First-principles data

r2SCAN meta-GGA gives tetragonal (P42/nmc) Hf0.75Zr0.25O2 with Si on 3.12% of the cation sites (stress-free, one quasi-random Hf23Zr8SiO64 cell) (remark: the same calculation in r2SCAN+rVV10 missed its lab check; the tetragonal cell is distorted, and is tetragonal only on average; functionals disagree widely) an average low-frequency dielectric constant at constant strain of 30.0, a lowest principal clamped static permittivity ε^S of 18.4, an intermediate principal value of the clamped static dielectric tensor of 33.5 and a largest principal static relative permittivity ε^S of 38.0. DFT (PBEsol) gives the tetragonal (P42/nmc) phase of ZrO2 doped with Al on 12.5% of cation sites, with 3.12% of the O sites vacant for charge compensation (clamped to the polar phase's (001) plane at 0% biaxial strain, in its own lowest orientation, one quasi-random Zr28Al4O62 cell) (remark: the same calculation in r2SCAN+rVV10 missed its lab check; the tetragonal cell is distorted, and is tetragonal only on average) an average low-frequency dielectric constant at constant strain of 30.0, a zero-frequency out-of-plane permittivity, strain-clamped, with in-plane fourfold axis of 34.6, a lowest principal clamped static permittivity ε^S of 22.4, an intermediate principal value of the clamped static dielectric tensor of 30.6 and a largest principal static relative permittivity ε^S of 37.1. r2SCAN meta-GGA predicts that tetragonal HfO2:La,Mo (P42/nmc, 12.5% La and 6.25% Mo relative to all cations) (stress-free, one quasi-random Hf26La4Mo2O64 cell) (remark: the same calculation in r2SCAN+rVV10 missed its lab check; the tetragonal cell is distorted, and is tetragonal only on average) has an average low-frequency dielectric constant at constant strain of 32.7, a lowest principal clamped static permittivity ε^S of 22.1, an intermediate principal value of the clamped static dielectric tensor of 35.6 and a largest principal static relative permittivity ε^S of 40.3. DFT-LDA gives tetragonal Hf0.5Zr0.5O2:Sr,W (P42/nmc, 6.25% Sr and 6.25% W relative to all cations) (stress-free, one quasi-random Hf14Zr14Sr2W2O64 cell) (remark: the same calculation in r2SCAN+rVV10 missed its lab check; the tetragonal cell is distorted, and is tetragonal only on average; functionals disagree widely) an average low-frequency dielectric constant at constant strain of 35.3, a lowest principal clamped static permittivity ε^S of 25.4, an intermediate principal value of the clamped static dielectric tensor of 33.9 and a largest principal static relative permittivity ε^S of 46.7. r2SCAN+rVV10 gives ZrO2:(Y,H) in the polar Pca2₁ phase, 6.25% cation-site Y and 3.12% anion-site H (stress-free, one quasi-random Zr30Y2O62H2 cell) an average low-frequency dielectric constant at constant strain of 24.7, a static k value along the long a-axis at fixed strain of 20.8, a static dielectric constant along b at fixed strain of 25.9 and an ε_c at fixed strain (static, polar axis) of 27.3. HSE06 hybrid DFT gives cation-codoped polar orthorhombic ZrO2 containing Zn (6.25% of cation sites) and W (6.25% of cation sites) (stress-free, one quasi-random Zr28Zn2W2O64 cell) an average low-frequency dielectric constant at constant strain of 27.7, a static k value along the long a-axis at fixed strain of 21.4, a static dielectric constant along b at fixed strain of 29.4 and an ε_c at fixed strain (static, polar axis) of 32.2. DFT (PBEsol) predicts that Pb-substituted Ruddlesden-Popper Sr5Ti4O13 (1 Pb on Sr sites per 2 f.u.) (stress-free, space group P1, the ideal Ruddlesden-Popper cell's axes a ≤ b, single domain at 0 K and fixed strain) (remark: the same calculation in r2SCAN+rVV10 missed its lab check; a very soft mode makes the permittivity uncertain along one axis; functionals disagree over twofold along one direction; the cell is polar, so this may be a frozen ferroelectric's response) has an average total (electronic + ionic) dielectric constant of 447, a static k-value in the a direction of 980, a static permittivity ε_b of 280 and an ε_c(0) of 77.5. DFT (PBEsol) gives baddeleyite-type (P21/c) ZrO2 with Mg substituting 3.12% of the cations, dopant-compensating vacancies on 1.56% of the O sites and additional uncompensated vacancies on 3.12% of the O sites (stress-free, one quasi-random Zr31MgO61 cell) (remark: not checked against measurements) an average low-frequency dielectric constant at constant strain of 20.8, a mean high-frequency relative permittivity of 6.03, a lowest principal clamped static permittivity ε^S of 17.4, an intermediate principal value of the clamped static dielectric tensor of 21.8 and a largest principal static relative permittivity ε^S of 23.1. r2SCAN+rVV10 predicts that cation-codoped polar orthorhombic ZrO2 containing Mg (6.25% of cation sites) and Mo (6.25% of cation sites) (stress-free, one quasi-random Zr28Mg2Mo2O64 cell) has an average low-frequency dielectric constant at constant strain of 27.1, a static k value along the long a-axis at fixed strain of 22.0, a static dielectric constant along b at fixed strain of 28.5 and an ε_c at fixed strain (static, polar axis) of 30.8. HSE06 hybrid DFT predicts that Hf0.5Zr0.5O2:(Sc,F) in the polar Pca2₁ phase, 3.12% cation-site Sc and 1.56% anion-site F (stress-free, one quasi-random Zr16Hf15ScO63F cell) has an average low-frequency dielectric constant at constant strain of 22.4, a static k value along the long a-axis at fixed strain of 19.5, a static dielectric constant along b at fixed strain of 24.1 and an ε_c at fixed strain (static, polar axis) of 23.7. DFT (PBEsol) predicts that cation-codoped polar orthorhombic ZrO2 containing Ba (3.12% of cation sites) and W (3.12% of cation sites) (stress-free, one quasi-random Zr30BaWO64 cell) has an average low-frequency dielectric constant at constant strain of 28.9, a static k value along the long a-axis at fixed strain of 24.3, a static dielectric constant along b at fixed strain of 32.2 and an ε_c at fixed strain (static, polar axis) of 30.3. r2SCAN meta-GGA predicts that Hf0.5Zr0.5O2 (polar orthorhombic, Pca2_1) co-doped with Ga on 3.12% and Sc on 3.12% of cation sites, with charge-compensating vacancies on 1.56% of the O sublattice (stress-free, one quasi-random Hf15Zr15GaScO63 cell) has an average low-frequency dielectric constant at constant strain of 23.9, a static k value along the long a-axis at fixed strain of 20.7, a static dielectric constant along b at fixed strain of 25.1 and an ε_c at fixed strain (static, polar axis) of 25.9. HSE06 hybrid DFT gives the tetragonal P42/nmc phase of HfO2 with La (3.12% of cation sites) and Y (3.12% of cation sites), charge-balanced by vacancies on 1.56% of the O sublattice (stress-free, one quasi-random Hf30LaYO63 cell) (remark: the same calculation in r2SCAN+rVV10 missed its lab check; the tetragonal cell is distorted, and is tetragonal only on average) an average low-frequency dielectric constant at constant strain of 29.8, a lowest principal clamped static permittivity ε^S of 21.3, an intermediate principal value of the clamped static dielectric tensor of 30.7 and a largest principal static relative permittivity ε^S of 37.3. r2SCAN meta-GGA predicts that Ga-P co-doped m-Hf0.5Zr0.5O2 (P21/c), 9.38 cat% Ga and 9.38 cat% P (stress-free, one quasi-random Hf13Zr13Ga3P3O64 cell) has an average low-frequency dielectric constant at constant strain of 18.5, a lowest principal clamped static permittivity ε^S of 15.7, an intermediate principal value of the clamped static dielectric tensor of 17.5 and a largest principal static relative permittivity ε^S of 22.2. DFT (PBEsol) gives tetragonal (P42/nmc) ZrO2 with Sn on 6.25% of the cation sites (clamped to the polar phase's (111) plane at -2% biaxial strain, in its own lowest orientation, one quasi-random Zr30Sn2O64 cell) (remark: the same calculation in r2SCAN+rVV10 missed its lab check; the tetragonal cell is distorted, and is tetragonal only on average; functionals disagree widely) an average low-frequency dielectric constant at constant strain of 21.8, a clamped out-of-plane static dielectric constant, with the fourfold axis tilted about 55° from the normal of 18.3, a lowest principal clamped static permittivity ε^S of 15.3, an intermediate principal value of the clamped static dielectric tensor of 18.7 and a largest principal static relative permittivity ε^S of 31.4. HSE06 hybrid DFT gives tetragonal (P42/nmc) ZrO2 with Eu on 12.5% of the cation sites and compensating vacancies on 3.12% of the O sites (stress-free, one quasi-random Zr28Eu4O62 cell) (remark: the same calculation in r2SCAN+rVV10 missed its lab check; the tetragonal cell is distorted, and is tetragonal only on average; the cell is held, and may deform if free) an average low-frequency dielectric constant at constant strain of 36.5, a lowest principal clamped static permittivity ε^S of 30.7, an intermediate principal value of the clamped static dielectric tensor of 33.2 and a largest principal static relative permittivity ε^S of 45.6. r2SCAN meta-GGA predicts that P42/nmc tetragonal Hf0.5Zr0.5O2:(La,H), La on 3.12% of cation sites, H on 1.56% of anion sites (stress-free, one quasi-random Zr16Hf15LaO63H cell) (remark: the same calculation in r2SCAN+rVV10 missed its lab check) has an average low-frequency dielectric constant at constant strain of 72.7, a lowest principal clamped static permittivity ε^S of 18.7, an intermediate principal value of the clamped static dielectric tensor of 85.4 and a largest principal static relative permittivity ε^S of 114.0. r2SCAN+rVV10 gives Y-V co-doped m-ZrO2 (P21/c), 6.25 cat% Y and 6.25 cat% V (stress-free, one quasi-random Zr28Y2V2O64 cell) an average low-frequency dielectric constant at constant strain of 21.5, a lowest principal clamped static permittivity ε^S of 16.8, an intermediate principal value of the clamped static dielectric tensor of 22.9 and a largest principal static relative permittivity ε^S of 25.0. DFT (PBEsol) gives tetragonal (P42/nmc) Hf0.5Zr0.5O2 with Mg on 6.25% of the cation sites and compensating vacancies on 3.12% of the O sites (clamped to the polar phase's (111) plane at -2% biaxial strain, in its own lowest orientation, one quasi-random Hf15Zr15Mg2O62 cell) (remark: the same calculation in r2SCAN+rVV10 missed its lab check; the tetragonal cell is distorted, and is tetragonal only on average) an average low-frequency dielectric constant at constant strain of 35.5, a clamped out-of-plane static dielectric constant, with the fourfold axis tilted about 55° from the normal of 28.6, a lowest principal clamped static permittivity ε^S of 21.6, an intermediate principal value of the clamped static dielectric tensor of 30.9 and a largest principal static relative permittivity ε^S of 54.1. DFT-LDA predicts that polar orthorhombic (Pca21) Hf0.5Zr0.5O2 with N on 3.12% of the anion sites and compensating vacancies on 1.56% of the O sites ((111) film at +2% biaxial strain, one quasi-random Hf16Zr16O61N2 cell) (remark: not checked against measurements) has an average low-frequency dielectric constant at constant strain of 24.9, an ε_⊥ (static, normal to the film plane, fixed strain) of 23.4, a mean high-frequency relative permittivity of 5.41, a static k value along the long a-axis at fixed strain of 21.7, a static dielectric constant along b at fixed strain of 26.5 and an ε_c at fixed strain (static, polar axis) of 26.6. r2SCAN+rVV10 gives polar orthorhombic (Pca21) ZrO2 with Al on 6.25% of the cation sites and compensating vacancies on 1.56% of the O sites, with the dopants filling adjacent cation planes in turn, normal to the polar phase's c axis (stress-free, Zr30Al2O63 cell) an average low-frequency dielectric constant at constant strain of 25.3, a static k value along the long a-axis at fixed strain of 20.9, a static dielectric constant along b at fixed strain of 26.7 and an ε_c at fixed strain (static, polar axis) of 28.4. DFT (PBEsol) gives a (110) SrTiO3/CaTiO3 perovskite SL (2 and 2 cation planes in turn, stress-free, space group P-1, pseudocubic axes a ≤ b, single domain at 0 K and fixed strain) (remark: the same calculation in r2SCAN+rVV10 missed its lab check; a very soft mode makes the permittivity uncertain normal to the layers; functionals disagree over twofold along one direction; omits the quantum motion that keeps real SrTiO3 non-polar) an average total (electronic + ionic) dielectric constant of 1060, a static k value (out of plane) of 1870, a static k-value in the a direction of 960, a static permittivity ε_b of 2010 and an ε_c(0) of 192. r2SCAN+rVV10 with PBEsol's Born charges and ε∞ gives perovskite SrTiO3 with 1 Ca for Sr and 1 Zr for Ti in 8 formula units (one quasi-random cell, stress-free, space group P1, pseudocubic axes a ≤ b ≤ c, single domain at 0 K and fixed strain) (remark: this method missed its lab check; the perovskite cell's tilts and polarity may come from its cation order; the cell is polar, so this may be a frozen ferroelectric's response; omits the quantum motion that keeps real SrTiO3 non-polar) an average total (electronic + ionic) dielectric constant of 108, a static k-value in the a direction of 110, a static permittivity ε_b of 136 and an ε_c(0) of 80.0. DFT-LDA gives B1 CaO with 2 substitutional Zn on the Ca sublattice per 16-formula-unit supercell (one quasi-random cell, stress-free, space group Fmmm, pseudocubic axes a ≤ b ≤ c, single domain at 0 K and fixed strain) (remark: the same calculation in r2SCAN+rVV10 missed its lab check; functionals disagree on whether it's polar) an average total (electronic + ionic) dielectric constant of 48.1, a static k-value in the a direction of 54.6, a static permittivity ε_b of 54.6 and an ε_c(0) of 35.2. DFT-LDA predicts that Ga-V co-doped m-HfO2 (P21/c), 9.38 cat% Ga and 9.38 cat% V (stress-free, one quasi-random Hf26Ga3V3O64 cell) has an average low-frequency dielectric constant at constant strain of 21.2, a lowest principal clamped static permittivity ε^S of 16.2, an intermediate principal value of the clamped static dielectric tensor of 22.6 and a largest principal static relative permittivity ε^S of 24.7. HSE06 hybrid DFT predicts that monoclinic (P21/c) Hf0.75Zr0.25O2 with Ca on 6.25% of the cation sites and compensating vacancies on 3.12% of the O sites (stress-free, one quasi-random Hf23Zr7Ca2O62 cell) has an average low-frequency dielectric constant at constant strain of 17.2, a lowest principal clamped static permittivity ε^S of 14.9, an intermediate principal value of the clamped static dielectric tensor of 18.0 and a largest principal static relative permittivity ε^S of 18.8. DFT (PBEsol) gives the tetragonal (P42/nmc) phase of Hf0.75Zr0.25O2 doped with Gd on 6.25% of cation sites, with 1.56% of the O sites vacant for charge compensation (stress-free, one quasi-random Hf23Zr7Gd2O63 cell) (remark: the same calculation in r2SCAN+rVV10 missed its lab check) an average low-frequency dielectric constant at constant strain of 54.6, a lowest principal clamped static permittivity ε^S of 23.3, an intermediate principal value of the clamped static dielectric tensor of 57.6 and a largest principal static relative permittivity ε^S of 83.1. DFT (PBEsol) predicts that perovskite BaZrO3 with 1 Mg for Zr and 2 Ta for Zr in 8 formula units (lowest arrangement found, stress-free, space group P4/m, pseudocubic axes a ≤ b ≤ c, single domain at 0 K and fixed strain) (remark: the same calculation in r2SCAN+rVV10 missed its lab check) has an average total (electronic + ionic) dielectric constant of 57.0, a static k-value in the a direction of 54.9, a static permittivity ε_b of 58.0 and an ε_c(0) of 58.0. DFT (PBEsol) predicts that Hf0.5Zr0.5O2 (polar orthorhombic, Pca2_1) co-doped with La on 6.25% and Y on 6.25% of cation sites, with charge-compensating vacancies on 3.12% of the O sublattice (stress-free, one quasi-random Hf14Zr14La2Y2O62 cell) has an average low-frequency dielectric constant at constant strain of 25.7, a static k value along the long a-axis at fixed strain of 22.5, a static dielectric constant along b at fixed strain of 26.8 and an ε_c at fixed strain (static, polar axis) of 27.8. DFT (PBEsol) predicts that the Ba5Zr4O13 member of the Ruddlesden-Popper homologous series (stress-free, space group C2/c, the ideal Ruddlesden-Popper cell's axes a ≤ b, single domain at 0 K and fixed strain) (remark: its symmetry isn't settled) has an average total (electronic + ionic) dielectric constant of 47.2, a static k-value in the a direction of 54.1, a static permittivity ε_b of 54.1 and an ε_c(0) of 33.4. DFT-LDA predicts that a (001) BaTiO3/BaSnO3 perovskite SL (3 and 1 cation planes in turn, stress-free, space group Amm2, pseudocubic axes a ≤ b, single domain at 0 K and fixed strain) (remark: the same calculation in r2SCAN+rVV10 missed its lab check; the cell is polar, so this may be a frozen ferroelectric's response; its symmetry isn't settled) has an average total (electronic + ionic) dielectric constant of 41.3, a static k value (out of plane) of 51.3, a static k-value in the a direction of 36.3, a static permittivity ε_b of 36.3 and an ε_c(0) of 51.3. DFT (PBEsol) gives O-deficient orthorhombic Pca2_1 Hf0.5Zr0.5O2 with uncompensated vacancies on 3.12% of the O sites ((001) film at -2% biaxial strain, one quasi-random Hf16Zr16O62 cell) (remark: not checked against measurements) an average low-frequency dielectric constant at constant strain of 22.7, an ε_⊥ (static, normal to the film plane, fixed strain) of 23.7, a mean high-frequency relative permittivity of 5.81, a static k value along the long a-axis at fixed strain of 20.2, a static dielectric constant along b at fixed strain of 24.3 and an ε_c at fixed strain (static, polar axis) of 23.7.